First-principles data

- low-density amorphous InGaZnO4 (4.75 g/cm³), O atom (bonded to 1 In, 1 Ga and 2 Zn; 2.91 Å from the defect) at interstitial H (charge +1; as a hydroxyl; nearest metals In at 2.6 Å, In at 2.6 Å, Zn at 2.8 Å, In at 2.8 Å and Zn at 3.0 Å): HSE06 on r2SCAN geometries (remark: such values missed their lab check; a learned potential made the glass; the sign means little, as η is near 1) nuclear quadrupole coupling constant C_Q of ¹⁷O 2.00 MHz
- amorphous phase of In-Ga-Zn-O with 1:3:6 cation stoichiometry, O atom (bonded to 2 Ga and 1 Zn; 3.12 Å from the defect) at an O vacancy (charge +2; the missing O was bonded to 1 Ga and 2 Zn; nearest metals Zn at 1.9 Å, Ga at 2.4 Å, Zn at 2.5 Å, Ga at 2.8 Å and Zn at 3.6 Å): LAK on r2SCAN geometries (remark: such values missed their lab check; a learned potential made the glass) nuclear quadrupole coupling constant C_Q of ¹⁷O 4.59 MHz